Calculated properties

When NaSmB4O8 (No. 18) (pair: Na Sm) is calculated with a learned potential, the ΔE of the lowest-energy other atomic arrangement vs. the reference crystal by machine-learning force field (minimal cells, or any cell if clearly more stable than the reference, MLFF-relaxed and not DFT-relaxed) is 2 meV/atom. When KNa(NO3)2 (No. 160) (pair: K Na) is calculated with a learned potential, the ΔE of the lowest-energy other atomic arrangement vs. the reference crystal by machine-learning force field (minimal cells, or any cell if clearly more stable than the reference, MLFF-relaxed and not DFT-relaxed) is 0.0 meV/atom.